DFT results

The (1 1 0) face of TiSnS4 [Imma, orthorhombic] (thickness t = 5.1 Å) was studied in LDA, where its conduction band minimum below the vacuum level equals 5.4 eV.
The (1 1 0) face of NaGe2N3 [Cmc21, orthorhombic] (thickness t = 10.1 Å) was studied in HSE06@PBE, where its conduction band minimum below the vacuum level equals 2.4 eV.
The (0 0 1) face of low cristobalite (SiO2) (thickness t = 8.8 Å) was studied in HSE06@PBE, where its conduction band minimum below the vacuum level equals 4.0 eV. In experiments on SiO2 (amorphous), the electron affinity is 0.9 eV (300 K, approximate).
The (010) surface of In3PAsSb [Imm2] (8.9 Å film) was studied in PBE, where its conduction band minimum below the vacuum level equals 4.1 eV.
Within HSE06@PBE, a 2D form of WMo3O12 [Cm, monoclinic] (1L) (remark: doubtful) is found to have a conduction band minimum below the vacuum level of 6.9 eV.
A 2D form of InSbSTe2 was studied in PBEsol+D3 (remark: doubtful), where its conduction band minimum below the vacuum level equals 5.1 eV.
The (11-20) face of Ga3PAsSb [P3m1, trigonal] (thickness t = 6.1 Å) was studied in PBEsol, where its conduction band minimum below the vacuum level equals 4.8 eV.
The (0 1 0) face of Sc2InN3 [Immm, orthorhombic] (thickness t = 4.5 Å) was studied in PBE, where its conduction band minimum below the vacuum level equals 2.4 eV.
Within PBE+D4, the (1 0 0) face of CaMgH4 [P21/m, monoclinic] (thickness t = 11.5 Å) is found to have a conduction band minimum below the vacuum level of 3.2 eV.
The (0 1 0) face of In2AlP3 [Cc, monoclinic] (thickness t = 6.1 Å) was studied in HSE06@PBE, where its conduction band minimum below the vacuum level equals 4.6 eV.
Within PBE, silicon at the boron position in a sheet of BN (substituted fraction x = 1/16) (remark: doubtful) is found to have a conduction band minimum below the vacuum level of 2.9 eV.
Within LAK, a 2D form of AlN is found to have a conduction band minimum below the vacuum level of 2.3 eV.
The (11-20) surface of PbZnS2 [R3m] (3.9 Å film) was studied in PBEsol, where its conduction band minimum below the vacuum level equals 3.4 eV.
Within PBE+D3, the (1 1 0) face of zinc blende GaP [F-43m, cubic] (thickness t = 9.6 Å) is found to have a conduction band minimum below the vacuum level of 4.4 eV. In the lab, it shows an electron affinity of 3.45 eV (single crystal, (110) face, cleaved surface, approximate preliminary value, photoemission).
Within WC, the (1 0 0) face of tetragonal HfO2 (thickness t = 3.6 Å) is found to have a conduction band minimum below the vacuum level of 2.3 eV. Experiment gives HfO2 (phase not stated) an electron affinity of 2.7 eV.
A 2D form of InGa5S6 was studied in LDA (remark: doubtful), where its conduction band minimum below the vacuum level equals 4.0 eV.
The (1 1 0) face of SiGe [Imm2, orthorhombic] (10.3 Å film with H-terminated surfaces) was studied in PBE, where its conduction band minimum below the vacuum level equals 3.8 eV.
The (11-20) surface of MgCdSSe [P3m1] (6.3 Å film) was studied in r2SCAN, where its conduction band minimum below the vacuum level equals 3.5 eV.
Within PBEsol, the (0001) face of Y2O3 [R-3c, rhombohedral] (thickness t = 7.5 Å) is found to have a conduction band minimum below the vacuum level of 1.4 eV. Experimentally, Y2O3 (Ia-3) has an electron affinity of 1.84 eV.
Within r2SCAN, a sheet of BSb is found to have a conduction band minimum below the vacuum level of 4.2 eV.
Within rev-vdW-DF2, a 2D form of SnGeSe2 [Pmc21, orthorhombic] (3L) (remark: doubtful) is found to have a conduction band minimum below the vacuum level of 4.5 eV.
The (11-20) face of Hg4ZnTe5 [R3m, rhombohedral] (thickness t = 6.8 Å) was studied in HSE06, where its conduction band minimum below the vacuum level equals 3.9 eV.
The (001) surface of FeAsS [P21/c] (5.3 Å film) was studied in PBEsol (remark: doubtful), where its conduction band minimum below the vacuum level equals 4.9 eV.
Within revPBE+D3(BJ), the (11-20) face of Ca2Cl3Br [P-6m2, hexagonal] (thickness t = 9.4 Å) is found to have a conduction band minimum below the vacuum level of 1.8 eV.
A (110) film of AlAs (about 14 Å thick, with Sb for the outermost As) was studied in LDA, where its conduction band minimum below the vacuum level equals 4.6 eV.
The (11-20) face of Al2PSb [R3m, rhombohedral] (thickness t = 4.1 Å) was studied in WC, where its conduction band minimum below the vacuum level equals 3.9 eV.
The (1 0 0) face of HInO2 [Pmn21, orthorhombic] (thickness t = 6.6 Å) was studied in PBEsol, where its conduction band minimum below the vacuum level equals 5.0 eV.
A thin (001)-oriented layer of PbSe (about 9 Å thick, with magnesium in place of the outermost lead) was studied in WC, where its conduction band minimum below the vacuum level equals 4.7 eV.
Within LDA, a 2D form of BiSbTe3 [R3m, rhombohedral] (3L) (remark: doubtful) is found to have a conduction band minimum below the vacuum level of 4.6 eV.
The (1 0 0) face of rutile GeO2 [P42/mnm, tetragonal] (thickness t = 4.5 Å) was studied in PBE, where its conduction band minimum below the vacuum level equals 6.1 eV.
A sheet of MoSeTe [C2/m] (1 layer) was studied in PBE+D3(BJ), where its conduction band minimum below the vacuum level equals 3.8 eV.
A sheet of SiS2 [P21/c] (3 layers) was studied in PBE+D3(BJ), where its conduction band minimum below the vacuum level equals 3.3 eV.